First-principles data

At the PBE0-D3(BJ)/SMD//B3LYP-D4 level, the aqueous cleavage of the In-O bond of In(OH)2(H2O)-OSn(OH)3 (a cluster model of an oxide of In, Ga, Zn or Sn, such as IGZO or ITO) by oxalic acid (3 further explicit waters, etchant at 1 mol/L, a path on which the metal first binds the new group) (remark: this method missed its lab check; the metal has fewer neighbors than in many solids, so may react far more easily than its film; the metal may hold too few waters; ωB97M-V's barriers on metals are below measured ones; forms with a further bridge, which can be much lower, were left out) shows a Gibbs free energy barrier at 25 °C (largest rise from the reactants or any preceding minimum) of 48.4 kJ mol⁻¹ and a log10 of the per-bond transition state theory rate in s⁻¹ at 25 °C in 1 M etchant of 4.3.
At the ωB97M-V/SMD//B3LYP-D4 level, Si–O bond cleavage in Si(CH₃)₃-OSi(OH)₃ (silylated oxide or low-k film cluster model) by HF₂⁻ in aqueous solution (with 3 extra explicit water molecules and 1 M etchant, via an associative route) (remark: this method missed its lab check) shows a Gibbs free energy barrier at 25 °C (largest rise from the reactants or any preceding minimum) of 84.7 kJ mol⁻¹, a log10 of the per-bond transition state theory rate in s⁻¹ at 25 °C in 1 M etchant of -2.1 and a log_10 of the second-order transition-state theory rate constant per bond in M⁻¹ s⁻¹ (25 °C, dilute limit) of -2.1.
According to ωB97M-V/SMD//B3LYP-D4, the reaction of NH₃ with Si(OH)F₂–OSiH₃ (model compound for SiO₂) that cleaves the Si–O linkage in aqueous solution (with 3 extra explicit water molecules and 1 M etchant, via an associative route) (remark: this method missed its lab check) has a Gibbs free energy barrier at 25 °C (largest rise from the reactants or any preceding minimum, including off-path minima) of 78.0 kJ mol⁻¹, a log10 of the per-bond transition state theory rate in s⁻¹ at 25 °C in 1 M etchant of -0.9 and a log_10 of the second-order transition-state theory rate constant per bond in M⁻¹ s⁻¹ (25 °C, dilute limit) of 2.9.
According to LC-ωPBE-D3(BJ)/SMD//B3LYP-D4, Si–N bond rupture upon H₂SO₄ attack on the silicon nitride model compound Si(NHSiH₃)₃-NH₂ in aqueous media (reactants plus 3 explicit H2O, preformed etchant complex conc. 1 M, associative mechanism) (remark: this method missed its lab check; ωB97M-V's Si-N barriers are far below those from measured etch rates) has a Gibbs free energy barrier at 25 °C (largest rise from the reactants or any preceding minimum) of 30.7 kJ mol⁻¹ and a log10 of the Eyring rate constant per bond (s⁻¹) at 25 °C and 1 M preassociated etchant of 7.4.